Y2C3N6 [C2/m], -1.2% biaxial strain in the (001) plane by SCAN (remark: doubtful) => hole mass (harmonic mean over directions) 1.569 m_e
C34H44 [P-1] by LDA (remark: doubtful) => hole mass (harmonic mean over directions) 6.702 m_e
C4H6N6O3 [C2/c], +1.2% biaxial strain in the (001) plane by r²SCAN+D3(BJ) (remark: doubtful) => hole mass (harmonic mean over directions) 6.075 m_e
Sn2LaCsO6 [P4/mmm] by vdW-DF (remark: doubtful) => hole mass (harmonic mean over directions) 1.155 m_e
NiRb2Cl5 [I4mm] by mBJ => hole mass (harmonic mean over directions) 2.247 m_e, largest spin moment on one atom 1.155 μB
krypton [Fm-3m], +3% biaxial strain in the (111) plane, other dimensions held by r²SCAN+D3(BJ) (remark: doubtful) => hole mass (harmonic mean over directions) 2.253 m_e
BiSc3Te5Se [P2_1/m] by PBEsol => hole mass (harmonic mean over directions) 0.572 m_e
Ba2HfGeO6 [P4/mmm] by PBEsol (remark: doubtful) => hole mass (harmonic mean over directions) 1.117 m_e
aluminium phosphide [F-43m], on the lattice of AlAs by AM05 => hole mass (harmonic mean over directions) 0.313 m_e
C3H6N10O3 [P1], at 4 GPa by rVV10 => hole mass (harmonic mean over directions) 1.764 m_e
Zn8HgMgSe6Te4 [C2] by r2SCAN (remark: doubtful) => hole mass (harmonic mean over directions) 0.263 m_e
C16H11BrO [P21/c], at 3 GPa by r²SCAN+D3(BJ) (remark: doubtful: the cell isn't fully relaxed) => hole mass (harmonic mean over directions) 2.694 m_e